{"formula": "Hf2Pd", "sg": "I4/mmm", "case": "(100) surface, 6.5 Å film", "xc": "r2SCAN+D3(BJ)", "density of states within about 0.2 eV of the Fermi level [states/eV per atom]": 0.592}
{"formula": "Ti2Cu", "sg": "I4/mmm, no. 139", "case": "(100) surface, 4.3 Å film", "xc": "PBEsol", "density of states within about 0.2 eV of the Fermi level [states/eV per atom]": 1.571}
{"formula": "PdBr2", "sg": "R-3m", "case": "sheet, 3 layers", "xc": "LDA (VWN)", "density of states within about 0.2 eV of the Fermi level [states/eV per atom]": 1.724}
{"formula": "rocksalt EuO", "xc": "PBEsol", "remark": "doubtful", "density of states within about 0.2 eV of the Fermi level [states/eV per atom]": 0.715, "spin polarisation near the Fermi level [%]": 83.00}
{"formula": "YCu2Ge2", "sg": "I4/mmm, no. 139", "case": "(100) surface, 8.0 Å film", "xc": "r2SCAN", "density of states within about 0.2 eV of the Fermi level [states/eV per atom]": 0.434}
{"formula": "half-Heusler MnNiAs", "case": "(110) surface, 4.0 Å film", "xc": "PBE", "density of states within about 0.2 eV of the Fermi level [states/eV per atom]": 0.693, "spin polarisation near the Fermi level [%]": 33.72, "largest spin moment on one atom [μB]": 3.653}
{"formula": "Li3YBi2", "sg": "P-3m1, no. 164", "case": "(10-10) surface, 12.1 Å film", "xc": "PBE", "remark": "doubtful", "density of states within about 0.2 eV of the Fermi level [states/eV per atom]": 0.113}
{"formula": "NbS2", "sg": "P63mc, no. 186", "case": "sheet, 1 layer", "xc": "LDA", "density of states within about 0.2 eV of the Fermi level [states/eV per atom]": 0.586}